DFT results

[r2SCAN+SOC] MgAu8Al2 in P-1, triclinic: average DOS within approximately ±0.4 eV of the Fermi level = 0.229 states/eV per atom
[optB88-vdW] Y4Ru4Ga in C2/m, monoclinic: average DOS within approximately ±0.4 eV of the Fermi level = 0.836 states/eV per atom